[OFR2] NiPt2Se6 (space group R-3, No. 148) (remark: doubtful: it includes the strain energy of another functional's geometry): NiSe2–PtSe2 mixing energy (P-3m1 endmembers as reference) = 12.24 meV atom⁻¹